Simulation summary

* D022 niobium trialuminide: DFT-HSE06 density of states within about 0.4 eV of the Fermi level 0.107 states/eV per atom
* Pt2CuAl (P4/mmm), Ta substituting for Al, 1 in 8: HSEsol density of states within about 0.4 eV of the Fermi level 0.191 states/eV per atom
* Au12Ag3Al (P4/mmm, No. 123), point defect Hg_Au (site 2 of 5), 1 out of 24: DFT-PBEsol density of states within about 0.4 eV of the Fermi level 0.293 states/eV per atom
* inverse Heusler Fe2CoGe, point defect Mn_Co, 1 out of 8: vdW-DF2 (remark: doubtful) density of states within about 0.4 eV of the Fermi level 0.737 states/eV per atom, spin polarisation near the Fermi level -1.09 %, net spin moment of the cell 37.93 μB, largest spin moment on one atom 2.620 μB
* SrLaO4 (C2/m, No. 12): DFT-PBEsol density of states within about 0.4 eV of the Fermi level 0.862 states/eV per atom, shear modulus (Hill average) 29.08 GPa, Young's modulus (Hill average) 77.32 GPa, Poisson's ratio (Hill average) 0.329, longitudinal speed of sound in a polycrystal 4.725 km/s, transverse speed of sound in a polycrystal 2.383 km/s
* In5N2P2Sb (I-4m2, No. 119), neutral point defect v_N, 30-atom simulation cell: DFT-r2SCAN density of states within about 0.4 eV of the Fermi level 0.185 states/eV per atom
* Ti3CN2 (Cmcm, No. 63): r2SCAN+rVV10 density of states within about 0.4 eV of the Fermi level 0.343 states/eV per atom
* BaMg8Al4 (I4/mmm, No. 139), point defect Ca_Mg (10-fold site), 1 out of 32: r2SCAN+SOC density of states within about 0.4 eV of the Fermi level 0.383 states/eV per atom
* Nb9Pd25Ge2 (Cm, No. 8), pair in the close arrangement: optB88-vdW density of states within about 0.4 eV of the Fermi level 0.601 states/eV per atom
* Ru3CoAgAl5 (Cm, No. 8), neutral point defect v_Al (next to 2 Ag, 4 Al, 1 Co and 3 Ru), 30-atom simulation cell: HISS density of states within about 0.4 eV of the Fermi level 0.192 states/eV per atom, spin polarisation near the Fermi level 4.32 %, net spin moment of the cell 9.036 μB, largest spin moment on one atom 2.547 μB
* Ti3NTe (Cmcm, No. 63), neutral point defect Te_Ti (site 1 of 2), 30-atom simulation cell: DFT-HSE06 density of states within about 0.4 eV of the Fermi level 0.471 states/eV per atom
* TaV3Te8 (P-6m2), Se substituting for Te (site 4 of 4), 1 in 24: HSE06+D3(BJ) density of states within about 0.4 eV of the Fermi level 0.288 states/eV per atom, spin polarisation near the Fermi level 18.32 %, net spin moment of the cell 12.94 μB, largest spin moment on one atom 1.624 μB
* Nb2Zn3Ga (R-3m, No. 166): rev-vdW-DF2 density of states within about 0.4 eV of the Fermi level 0.446 states/eV per atom
* cubic BaNbO3, point defect Re_Nb, 1 out of 8: DFT-PBEsol (remark: doubtful) density of states within about 0.4 eV of the Fermi level 0.253 states/eV per atom
* La3Cu2BiO8 (P4mm, No. 99), point defect Co_Cu (site 1 of 2), 1 out of 4: SCAN+rVV10 density of states within about 0.4 eV of the Fermi level 0.128 states/eV per atom, largest spin moment on one atom 2.275 μB
* Pt6AuGa (P4/mmm, No. 123), neutral point defect v_Pt (next to 4 Au and 8 Pt), 32-atom simulation cell: AM05 density of states within about 0.4 eV of the Fermi level 0.891 states/eV per atom
* Ca6ZnAl (C2/m, No. 12), neutral point defect Ca_Zn, 32-atom simulation cell: DFT-r2SCAN density of states within about 0.4 eV of the Fermi level 0.804 states/eV per atom
* HfZrTi4N6 (P3m1, No. 156), neutral point defect v_N (site 2 of 6), 48-atom simulation cell: DFT-HSE06 density of states within about 0.4 eV of the Fermi level 0.327 states/eV per atom
* Ti6ZnSn (Pm-3, No. 200): DFT-PBEsol density of states within about 0.4 eV of the Fermi level 1.308 states/eV per atom
* φ-AgIn2 (I4/mcm, No. 140), point defect Cd_Ag, doped with 12.5% cadmium: vdW-DF3-opt1 density of states within about 0.4 eV of the Fermi level 0.398 states/eV per atom
* LaNiRuGe2 (I-4m2): vdW-DF2 density of states within about 0.4 eV of the Fermi level 0.675 states/eV per atom
* CaZn (Cmcm): DFT-r2SCAN density of states within about 0.4 eV of the Fermi level 0.718 states/eV per atom
* Ba2Au3Sn4Ge (P-4m2): DFT-r2SCAN density of states within about 0.4 eV of the Fermi level 0.357 states/eV per atom
* Nb2W2Ge3Si5 (Pmm2), Bi substituting for Ge (site 2 of 3), 1 in 6: DFT-r2SCAN density of states within about 0.4 eV of the Fermi level 0.264 states/eV per atom